First-principles data

SOGGA run on AuAlSeTe in I212121 (remark: doubtful: it includes the strain energy of another functional's geometry) finished: E_form = -0.2 eV/atom
rev-vdW-DF2 run on Y2IrSi in Amm2 finished: E_form = -0.9 eV/atom